At the transition-state theory on rev-vdW-DF2//r²SCAN+rVV10 level, the reaction [C6H6N]* + MoO2Cl2 → Cl* + [C6H6N]MoO2Cl at a full inhibitor layer of aniline (bound by aniline + OH* → C6H6N* + H2O; 4.5 per nm²) on amorphous Al2O3 with 7.2 OH per nm² (1.11 nm² cell, gas at 10 Pa) (remark: not checked against measurements; from a constrained structure, not a true saddle; one patch of a glass that a learned potential made; the constraint may raise the top; the slab has a lower form; with estimated vibrations) shows a log10 of the net rate per site in s⁻¹, ignoring competing reactions (250 °C) of -13.5, a log10 of the net rate per site in s⁻¹, ignoring competing reactions (400 °C) of -10.5 and a log10 of the net rate per site in s⁻¹, ignoring competing reactions (550 °C) of -8.6.
At the transition-state theory on ωB97M-V//r²SCAN+rVV10 level, the reaction O-H* + MoOF4 → O-MoOF3* + HF on a-SiO₂ slab with 4.1 surface OH per nm² (lateral cell area 1.45 nm², under 10 Pa of gas) (remark: r2SCAN+rVV10 missed its lab check on sticking probabilities; one patch of a glass that a learned potential made; the slab has a lower form) shows a log10 of the net rate per site in s⁻¹, ignoring competing reactions (150 °C) of 4.1, a log10 of the net rate per site in s⁻¹, ignoring competing reactions (250 °C) of 3.5, a log10 of the net rate per site in s⁻¹, ignoring competing reactions (350 °C) of 2.9 and a log10 of the net rate per site in s⁻¹, ignoring competing reactions (450 °C) of 2.4.